Computed values

With r²SCAN with HSE06 band edges, we obtain for substitutional nitrogen on the phosphorus site in marcasite-type FeP2 a number of unpaired spins in charge state +2 of 2.
With r²SCAN with HSE06 band edges, we obtain for substitutional carbon on the oxygen site in triclinic SrGeO3 [P-1, no. 2] (Wyck. 2i, x/a = 0.31, y/b = 0.63, z/c = 0.67) a number of unpaired spins in charge state 0 of 0.00.